Compound  Space group  System  Theory  Remark  Result
Li3P7  P212121  at 300 K  DFT-r2SCAN  -  phonon frequency below which 50% of the heat is carried 31 cm^-1; phonon frequency below which 90% of the heat is carried 80 cm^-1
TiPdPtAu  I-4m2, tetragonal  -  DFT-r2SCAN  -  ρa(300 K) 13 micro-ohm cm; resistivity ρc at room temperature 7.4 micro-ohm cm
KCuS  Pnma  electrons  r²SCAN + spin-orbit coupling  -  thermopower at 600 K for a doping level of 1e+18 cm⁻³ -544 μV/K; thermopower at 600 K for a doping level of 1e+19 cm⁻³ -348 μV/K; thermopower at 600 K for a doping level of 1e+20 cm⁻³ -166 μV/K; thermopower at 600 K for a doping level of 1e+21 cm⁻³ -63 μV/K
nalipoite (NaLi2PO4)  -  -  DFT-r2SCAN  -  ω_max 1135 cm^-1; maximum ωLO(Γ) 1135 cm^-1; mean phonon frequency 462 cm^-1; Debye temperature from the mean phonon frequency 886 K; width of the largest phonon bandgap 294 cm^-1; zero-point energy correction 85.9 meV atom⁻¹
CaTm2S4  Pnma  -  DFT-r2SCAN  -  F_vib including zero-point energy at 50 K 35 meV atom⁻¹; F_vib including zero-point energy at 100 K 31 meV atom⁻¹; F_vib including zero-point energy at 200 K 15 meV atom⁻¹; F_vib including zero-point energy at 298 K -13 meV atom⁻¹; F_vib including zero-point energy at 600 K -139 meV atom⁻¹; F_vib including zero-point energy at 1000 K -365 meV atom⁻¹
Cu2CdSiTe2Se2  Fmm2, orthorhombic  -  HSE06 + spin-orbit coupling  -  undoped Seebeck coefficient at 600 K in the density-of-states scattering model -784 μV/K; undoped Seebeck coefficient at 900 K in the density-of-states scattering model -572 μV/K
Ba3Rh2O9  R-3c, rhombohedral  -  DFT-r2SCAN  -  √⟨u²⟩ per Cartesian component for Ba at 0 K 0.038 Å; √⟨u²⟩ per Cartesian component for Rh at 0 K 0.033 Å; √⟨u²⟩ per Cartesian component for O at 0 K 0.060 Å
PtSnS4  C2/m, monoclinic  -  r²SCAN+rVV10  without LO-TO splitting  highest Γ-point phonon frequency 345 cm^-1
BeS  P6_3mc, hexagonal  at 600 K  DFT-r2SCAN  -  frequency ω at which the normalized cumulative κL of 100 nm grains reaches 50% 194 cm^-1; frequency ω at which the normalized cumulative κL of 100 nm grains reaches 90% 277 cm^-1
GeAsSe  Pnna, orthorhombic  electrons  r²SCAN + spin-orbit coupling  -  thermopower at room temperature for a doping level of 1e+18 cm⁻³ -531 μV/K; thermopower at room temperature for a doping level of 1e+19 cm⁻³ -336 μV/K; thermopower at room temperature for a doping level of 1e+20 cm⁻³ -167 μV/K; thermopower at room temperature for a doping level of 1e+21 cm⁻³ -56 μV/K
CdIn4Sb4Se  R3m, rhombohedral  -  r²SCAN + spin-orbit coupling  The undoped crystal's own electrons and holes change the coefficient by 10 μV/K or more up to 10¹⁸ per cm³ at 300 K, up to 10¹⁹ at 600 K and up to 10²⁰ at 900 K, and the second set's often at heavier doping and lower temperature too. Those values, of which some even have their sign reversed, hang on the gap, and on giving electrons and holes the same relaxation time. r2SCAN can close a real gap. HSE06 gives these bands a gap of 0.09 eV  intrinsic a-axis conductivity normalised by the relaxation time τ at room temperature 0.61 ×10¹⁸ per Ω m s; intrinsic a-axis conductivity normalised by the relaxation time τ at 600 K 1.3 ×10¹⁸ per Ω m s; intrinsic a-axis conductivity normalised by the relaxation time τ at 900 K 2.2 ×10¹⁸ per Ω m s
Y5S7  C2/m, monoclinic  -  DFT-r2SCAN  -  bulk resistivity at room temperature 77 micro-ohm cm
AuGa5Te8  C2  -  r²SCAN + spin-orbit coupling  The undoped crystal's own electrons and holes change the coefficient by 10 μV/K or more up to 10¹⁸ per cm³ at 300 K, up to 10¹⁹ at 600 K and up to 10²⁰ at 900 K, and the second set's often at heavier doping and lower temperature too. Those values, of which some even have their sign reversed, hang on the gap, and on giving electrons and holes the same relaxation time. r2SCAN usually makes a gap too narrow. HSE06 gives these bands a gap of 0.44 eV  intrinsic thermopower along the third most conductive direction at room temperature -139 μV/K; intrinsic thermopower along the third most conductive direction at 600 K -108 μV/K; intrinsic thermopower along the third most conductive direction at 900 K -91 μV/K
KB3H8  P21/m  holes  r²SCAN + spin-orbit coupling  -  thermopower at room temperature for a doping level of 1e+18 cm⁻³ 628 μV/K; thermopower at room temperature for a doping level of 1e+19 cm⁻³ 431 μV/K; thermopower at room temperature for a doping level of 1e+20 cm⁻³ 245 μV/K; thermopower at room temperature for a doping level of 1e+21 cm⁻³ 123 μV/K
MgTiRhAl  F-43m  -  r²SCAN + spin-orbit coupling  The undoped crystal's own electrons and holes change the coefficient by 10 μV/K or more up to 10¹⁸ per cm³ at 600 K and up to 10¹⁹ at 900 K, and the second set's often at heavier doping and lower temperature too. Those values hang on the gap, and on giving electrons and holes the same relaxation time. HSE06 gives these bands a gap of 1.11 eV  undoped Seebeck coefficient at 600 K in the density-of-states scattering model -458 μV/K; undoped Seebeck coefficient at 900 K in the density-of-states scattering model -272 μV/K
Li3GaN2  Ia-3  -  DFT-r2SCAN  without LO-TO splitting  highest Γ-point phonon frequency 760 cm^-1
Th3N4  R-3m  -  DFT-r2SCAN  -  rms displacement of Th along c at 298 K 0.067 Å; r.m.s. amplitude of thermal vibration of Th transverse to the c-axis at T = 298 K 0.069 Å; rms displacement of N along c at 298 K 0.093 Å; r.m.s. amplitude of thermal vibration of N transverse to the c-axis at T = 298 K 0.093 Å
BiCuO3  Pnma, orthorhombic  -  DFT-r2SCAN  -  bismuth phonon band centre 110 cm^-1; copper phonon band centre 283 cm^-1; oxygen phonon band centre 428 cm^-1
Sr6AlIr2O12  C2/m, monoclinic  -  DFT-r2SCAN  -  mean Sr on-site force constant 113 N/m; mean Al on-site force constant 231 N/m; mean Ir on-site force constant 694 N/m; mean O on-site force constant 172 N/m
ErCoO3 perovskite  -  at 300 K  r²SCAN+U  -  lattice thermal conductivity along the a axis within a single 100 nm grain 6.7 W/(m·K); single-grain lattice thermal conductivity κl (b axis, 100 nm grain) 6.3 W/(m·K); phonon thermal conductivity in the c direction inside one 100 nm grain 5.8 W/(m·K)
HoBi2O4Br  P4/mmm  holes  r²SCAN + spin-orbit coupling  -  thermopower at 900 K for a doping level of 1e+18 cm⁻³ 748 μV/K; thermopower at 900 K for a doping level of 1e+19 cm⁻³ 550 μV/K; thermopower at 900 K for a doping level of 1e+20 cm⁻³ 354 μV/K; thermopower at 900 K for a doping level of 1e+21 cm⁻³ 171 μV/K
pure-silica chabazite (SiO2)  -  -  DFT-r2SCAN  -  mean Si on-site force constant 802 N/m; mean O on-site force constant 423 N/m
SrGeTeO6  P312, trigonal  -  DFT-r2SCAN  -  strontium phonon band centre 130 cm^-1; germanium phonon band centre 281 cm^-1; tellurium phonon band centre 261 cm^-1; oxygen phonon band centre 481 cm^-1
SbAsS3  Pnma, orthorhombic  -  r²SCAN + spin-orbit coupling  -  undoped Seebeck coefficient at 900 K in the density-of-states scattering model -701 μV/K
Mo3S3Br  R-3, rhombohedral  -  DFT-r2SCAN  -  nearest-neighbour bond length d(Mo–S) 2.40 Å; nearest-neighbour bond length d(Mo–Br) 2.65 Å
Rb2AgVS4  Fddd, orthorhombic  -  r²SCAN + spin-orbit coupling  -  intrinsic a-axis conductivity normalised by the relaxation time τ at 900 K 0.0019 ×10¹⁸ per Ω m s; conductivity-to-relaxation-time ratio (undoped, b direction, 900 K) 0.00050 ×10¹⁸ per Ω m s; intrinsic c-axis conductivity normalised by the relaxation time τ at 900 K 0.00016 ×10¹⁸ per Ω m s
Cs2PdI2Cl4  I4/mmm, tetragonal  -  r²SCAN+rVV10  without LO-TO splitting  highest Γ-point phonon frequency 335 cm^-1
LaYSb2O8  I-4  -  DFT-r2SCAN  -  highest electromechanical coupling k² in the thickness-shear mode 0.2 %; maximum effective transverse piezoelectric coefficient e31,f 0.18 C/m2; highest piezoelectric harvester figure of merit 0.18 GPa
Li2ZnGeO4  Pmn2_1, orthorhombic  -  DFT-r2SCAN  signs depend on the cell's orientation  Pockels tensor component r33 -1.42 pm/V; Pockels tensor component r23 0.90 pm/V; Pockels tensor component r13 0.68 pm/V; Pockels tensor component r42 0.47 pm/V; Pockels tensor component r51 0.30 pm/V
Sr2ScAlS5  Cmc21  at 300 K  DFT-r2SCAN  -  median heat-carrier speed in the least thermally conductive direction 2.3 km/s; median τ of heat-carrying phonons along the direction of lowest κ 18 ps
langasite-type La3Ga5HfO14  -  -  DFT-r2SCAN  signs depend on the cell's orientation  piezoelectric coefficient e11 -0.24 C/m2; piezoelectric coefficient e14 0.22 C/m2
AgBiO2  P2_1/m, monoclinic  -  r²SCAN+rVV10  -  mean Ag on-site force constant 150 N/m; mean Bi on-site force constant 199 N/m; mean O on-site force constant 152 N/m